{"compound": "regular Si atom (as a self-trapping site) near the interface of SiO2 on the polar faces of 4H-SiC (model 3)", "system": "2.6 Å into the amorphous SiO2 from interface 1, the Si face, (0001), of 4H-SiC against SiO2, at a site bonded to 4 O", "method": "TASK", "remark": "one site in one model; one charge is only metastable; the same calculation in HSE06 missed its lab check", "ε(0/-1) − E_VBM, 4H-SiC [eV]": 4.67}